Task: estimate the r2SCAN result for Ag2Au9In in P4/mmm.
Answer: formation energy per atom -0.1 eV per atom